Simulation summary

Within LAK on r²SCAN geometries, an H on metal at an O vacancy holding two H (charge 0) in low-density non-crystalline InGaZnO$_{4}$ (mass density 5.24 g/cm³) (remark: such values missed their lab check, which had only other elements; a learned potential made the glass; some sites include a lasting rearrangement of the glass) is found to have a site-averaged ²H NMR quadrupolar coupling magnitude C_Q (16 sites) of 0.068 MHz, a min. absolute ²H QCC (C_Q, 16 sites) of 0.034 MHz, a largest ²H NMR quadrupolar coupling magnitude C_Q in a set of 16 sites of 0.088 MHz and a ²H C_Q magnitude std. dev. (1σ, 16 sites) of 0.015 MHz.